Simulation summary

Task: estimate the r2SCAN result for Si_Al in AlHf₂Zr (P4/mmm, No. 123) (1 of 8 replaced).
Answer: density of states N(E) averaged over approximately EF ± 0.4 eV 0.790 states/eV per atom

Task: estimate the r2SCAN result for PdRuF6 (R-3) (remark: without LO-TO splitting).
Answer: highest-frequency Γ mode without LO–TO splitting 579 1/cm

Q: What does LDA give for the (1 0 0) face of SSe₂Te₂Zn₅ (I-4m2, No. 119) (film thickness 4.1 Å)?
A: The electron affinity (EA) is 3.47 eV.

Task: estimate the PET-MAD-S 1.6 (machine-learned potential) result for a neutral Al vacancy (5-fold site) in Sr3Al11 (Immm) (42-atom cell, Al-rich).
Answer: formation enthalpy 0.91 eV

Q: What does HSE06 give for a K substitutional on Rb in CsRbAuP (cesium rubidium gold phosphide) (P21/m, monoclinic) (1 of 8 replaced)?
A: The substitution energy is -0.03 eV.

Q: What does LDA give for Ge₃PbSiSn (Cm, No. 8)?
A: The density of states N(E) averaged over approximately EF ± 0.4 eV is 0.103 states/eV per atom.

Task: estimate the HSE06 result for a two-dimensional (2D) nanosheet of Ge₂H₃Si₁₀ (Br substitution at the outermost H sites).
Answer: electron affinity (EA) 4.57 eV

Task: estimate the SOGGA result for La_Sc in B₂Rh₅Sc₂Ti (P4/mbm, No. 127) (1 of 8 replaced).
Answer: density of states N(E) averaged over approximately EF ± 0.4 eV 0.344 states/eV per atom

Q: What does r2SCAN give for Bi_Se in Ba₃In₂O₅Se (P4/mmm, No. 123) (1 of 4 replaced) (remark: doubtful)?
A: The total spin magnetic moment of the cell is 1 Bohr magnetons and the maximum atom-resolved spin moment is 0.591 Bohr magnetons.

Task: estimate the HSE06 result for a neutral Bi vacancy in a sheet of CaBi2S4 (28-atom cell).
Answer: thickness t measured between outermost atomic centres 10.57 Å

Q: What does PET-OMat-S (machine-learned potential) give for BaPdBiSb (Cmcm)?
A: The G_VRH is 17.56 GPa, the Young's modulus (Voigt–Reuss–Hill average) is 47.03 GPa, the polycrystalline Poisson's ratio ν (Hill average) is 0.339, the aggregate compressional wave velocity VP is 3.033 km/s, the isotropic aggregate VS is 1.496 km/s and the ΘD (elastic) is 160.2 K.

Q: What does r2SCAN give for N_C in CHfZr (P3m1, No. 156) (1 of 9 replaced)?
A: The substitution energy is -1.86 eV.